Calculated properties

HfFeSi [P4/nmm] | PBEsol | lowest optical phonon at the zone centre (negative if imaginary) 94.30 cm⁻¹
AuCuZn2 [Pmmn], -2.4% biaxial strain in the (001) plane | PET-OMat-S (machine-learned potential) | lowest optical phonon at the zone centre (negative if imaginary) 43.67 cm⁻¹
OsCr$_{2}$ [Fd$\bar{3}$m] | PBEsol | lowest optical phonon at the zone centre (negative if imaginary) 144.9 cm⁻¹
Tl$_{3}$RbI$_{4}$ [Cmmm] | AM05 | lowest optical phonon at the zone centre (negative if imaginary) 16.97 cm⁻¹
Hf5Fe4Ga [P4/mmm] | PBEsol | lowest optical phonon at the zone centre (negative if imaginary) 43.04 cm⁻¹
SnCo$_{2}$Fe$_{5}$ [I4/mmm] | MACE-MPA-0 (machine-learned potential) (remark: doubtful: it relaxed to a cell whose proportions differ from the given one's by over 8%) | lowest optical phonon at the zone centre (negative if imaginary) 104.8 cm⁻¹
Na2H11PO8 [Pmn21], -1.5% uniaxial strain along [100] | r2SCAN+D3(BJ) | lowest optical phonon at the zone centre (negative if imaginary) 54.11 cm⁻¹
Co$_{3}$ZrHf$_{2}$ [P4/mmm] | PBEsol | lowest optical phonon at the zone centre (negative if imaginary) 56.31 cm⁻¹
InAg$_{2}$Gd$_{2}$ [P4/mbm] | PET-OMat-S (machine-learned potential) | lowest optical phonon at the zone centre (negative if imaginary) 40.99 cm⁻¹
TaIr [P4/nmm] | PET-OMat-S (machine-learned potential) | lowest optical phonon at the zone centre (negative if imaginary) 82.54 cm⁻¹
C$_{4}$H$_{10}$O [P1] | rVV10 | lowest optical phonon at the zone centre (negative if imaginary) 54.94 cm⁻¹
CsZnInCl6 [P312] | optPBE-vdW | lowest optical phonon at the zone centre (negative if imaginary) 45.88 cm⁻¹
Zn$_{5}$Ag [P$\bar{6}$2m] | HSE06 | lowest optical phonon at the zone centre (negative if imaginary) 97.86 cm⁻¹
Ba2AuNiSb2 [P-6m2] | HSE12 | lowest optical phonon at the zone centre (negative if imaginary) 44.26 cm⁻¹
AuIrBa$_{2}$ [R3m] | SevenNet-l3i5 (machine-learned potential) | lowest optical phonon at the zone centre (negative if imaginary) 53.53 cm⁻¹
AlScLu$_{2}$O$_{6}$ [C2/m], [010] axis strained uniaxially by +1.5% | PBEsol | lowest optical phonon at the zone centre (negative if imaginary) -63.01 cm⁻¹ | mean electronic relative permittivity 4.527 | long-wavelength refractive index (mean over directions) 2.128
C$_{14}$H$_{8}$S$_{6}$ [P2$_{1}$/c], at p = 2 GPa | PET-OMat-S+D3(BJ) (machine-learned potential) | lowest optical phonon at the zone centre (negative if imaginary) 14.50 cm⁻¹
C$_{2}$N$_{2}$Se [Cmce], at p = 8 GPa | HSE06+D3(BJ) | lowest optical phonon at the zone centre (negative if imaginary) -32.45 cm⁻¹
Sr3Zn3SeTeS4 [C2] | PET-MAD-S 1.6 (machine-learned potential) | lowest optical phonon at the zone centre (negative if imaginary) 54.35 cm⁻¹
Al$_{2}$Cd$_{4}$Y$_{3}$ [C2/m] | PET-OMat-S (machine-learned potential) | lowest optical phonon at the zone centre (negative if imaginary) 40.67 cm⁻¹
EuFe5 [P6/mmm] | PET-OMat-S (machine-learned potential) | lowest optical phonon at the zone centre (negative if imaginary) 89.13 cm⁻¹
GaNi$_{6}$Mg [P4/mmm] | MACE-MPA-0 (machine-learned potential) | lowest optical phonon at the zone centre (negative if imaginary) 125.7 cm⁻¹
MnAgSi [P4/nmm] | HSE06 (remark: doubtful) | lowest optical phonon at the zone centre (negative if imaginary) 49.13 cm⁻¹
NiPtRhOs [Pmmm] | SevenNet-0 (machine-learned potential) | lowest optical phonon at the zone centre (negative if imaginary) 42.54 cm⁻¹
SnHgLi$_{2}$SSe$_{3}$ [Cm] | PET-OMAD-S (machine-learned potential) | lowest optical phonon at the zone centre (negative if imaginary) 39.17 cm⁻¹
CdNa$_{2}$GeS$_{4}$ [I$\bar{4}$2m] | PET-MAD-S 1.6 (machine-learned potential) | lowest optical phonon at the zone centre (negative if imaginary) 57.84 cm⁻¹
AgNi$_{8}$ [I4/mmm] | MACE-MPA-0 (machine-learned potential) | lowest optical phonon at the zone centre (negative if imaginary) 126.2 cm⁻¹
RuAc$_{2}$NaSe$_{6}$ [Fm$\bar{3}$m] | PET-OMat-S (machine-learned potential) (remark: not the ground state) | lowest optical phonon at the zone centre (negative if imaginary) -87.84 cm⁻¹
C3H5AuClN [P21/m] | rVV10 | lowest optical phonon at the zone centre (negative if imaginary) 32.04 cm⁻¹
Al$_{4}$CuNiIr$_{2}$ [Amm2] | PBEsol | lowest optical phonon at the zone centre (negative if imaginary) 93.46 cm⁻¹
Co$_{3}$ScB$_{2}$ [P6/mmm] | PET-OMat-S (machine-learned potential) | lowest optical phonon at the zone centre (negative if imaginary) 153.7 cm⁻¹
InAg$_{2}$Cu$_{3}$ [C2] | SevenNet-0 (machine-learned potential) (remark: doubtful: it relaxed to a cell whose proportions differ from the given one's by over 8%) | lowest optical phonon at the zone centre (negative if imaginary) 45.92 cm⁻¹